Computed values

Ta₂Ti₂CN (Imm2)
functional: r²SCAN
volumetric mass density: 9.997 g/cm³
avg. NN distance r_NN: 2.074 Å
cell length a: 4.253 Å
lattice constant b: 4.290 Å
lattice parameter c: 8.804 Å
average of the 3 shortest interatomic distances from the Ti site: 2.112 Å

YHfPt₄Zn₂ (P-6m2)
functional: r²SCAN
volumetric mass density: 13.80 g/cm³
avg. NN distance r_NN: 2.665 Å
cell length a: 4.306 Å
lattice parameter c: 8.828 Å
average of the 6 shortest interatomic distances from the Zn site: 2.602 Å

Tl₂GeCl₅Br (I4mm)
functional: HSE06
volumetric mass density: 4.752 g/cm³
avg. NN distance r_NN: 2.597 Å
cell length a: 7.111 Å
lattice parameter c: 10.21 Å
mean bond length at the Tl site for 12-fold coordination: 3.579 Å

La4Ni3PtBi4 (P-43m)
functional: r²SCAN
volumetric mass density: 9.431 g/cm³
avg. NN distance r_NN: 2.923 Å
cell length a: 6.771 Å
mean bond length at the Ni site for 8-fold coordination: 2.920 Å
mean bond length at the Pt site for 8-fold coordination: 2.969 Å

NaLaHfSnO₆ (R3)
functional: PBEsol
volumetric mass density: 7.087 g/cm³
avg. NN distance r_NN: 2.115 Å
cell length a: 5.688 Å
mean bond length at the Sn site for 6-fold coordination: 2.061 Å
mean bond length at the Hf site for 6-fold coordination: 2.069 Å

ordered K₀.₅Li₀.₅TlO (Cm)
functional: r²SCAN
volumetric mass density: 6.267 g/cm³
avg. NN distance r_NN: 2.228 Å
cell length a: 13.43 Å
lattice constant b: 3.437 Å
lattice parameter c: 5.765 Å
lattice parameter β (conventional cell): 104.1 degrees

TiMoAu (P4/nmm)
functional: r²SCAN
volumetric mass density: 11.61 g/cm³
avg. NN distance r_NN: 2.716 Å
cell length a: 3.220 Å
lattice parameter c: 9.404 Å
average of the 14 shortest interatomic distances from the Mo site: 2.929 Å

BaZrAs₂ (P6₃/mmc)
functional: r²SCAN
volumetric mass density: 5.861 g/cm³
avg. NN distance r_NN: 2.900 Å
cell length a: 4.087 Å
lattice parameter c: 14.82 Å
average of the 6 shortest interatomic distances from the Zr site: 2.786 Å

Mg₂AuAg (Fm-3m), started as I4/mmm
functional: r²SCAN
volumetric mass density: 8.322 g/cm³
avg. NN distance r_NN: 2.840 Å
cell length a: 6.558 Å
minimum nearest-neighbour distance for Au: 2.840 Å

Pb₄SnS₃TeSe (Imm2)
functional: r²SCAN
remark: doubtful: the cells may differ in a second way, such as a distortion that only some of them made, so their differences needn't come from the stated change
volumetric mass density: 7.244 g/cm³
avg. NN distance r_NN: 2.937 Å
lattice parameter c: 21.74 Å
mean bond length at the Se site for 6-fold coordination: 3.079 Å
mean bond length at the Te site for 6-fold coordination: 3.159 Å

Au2Sb (Fm-3m)
functional: r²SCAN
volumetric mass density: 12.41 g/cm³
avg. NN distance r_NN: 2.819 Å
cell length a: 6.511 Å
average of the 4 shortest interatomic distances from the Au site: 2.819 Å

TiMnRhGe (F-43m), +1.6% biaxial strain in the (001) plane
functional: HSE06
volumetric mass density: 8.691 g/cm³
avg. NN distance r_NN: 2.585 Å
shortest Ge–X distance (X in the first shell): 2.585 Å
longest center-to-vertex distance in the Ge coordination polyhedron: 2.585 Å
(001) out-of-plane strain: -1.092 %